Computed values

PET-OMAD-S (machine-learned potential) gives Ta₃Hf₂V₃C₈ (space group Pm) (biaxial ε∥ = +1%, (100) plane) an energy relative to the unstrained cell of 3.721 meV/atom and a mean in-plane stress, positive in tension of 5.705 GPa.
PBEsol gives GaAlAsBi (space group I2₁2₁2₁) (biaxial ε∥ = -1%, (001) plane) an energy relative to the unstrained cell of 1.434 meV/atom and a mean in-plane stress, positive in tension of -0.808 GPa.
SevenNet-l3i5 (machine-learned potential) gives InGaAlN3 (space group P3m1) (+2.4% uniaxial strain along [11-20]) an energy relative to the unstrained cell of 4.532 meV/atom and a uniaxial stress, positive in tension of 4.720 GPa.
PBE predicts that magnesium phosphide (space group Pn3̄m) (biaxial ε∥ = -1.5%, (111) plane) has an energy relative to the unstrained cell of 3.957 meV/atom and a mean in-plane stress, positive in tension of -1.982 GPa.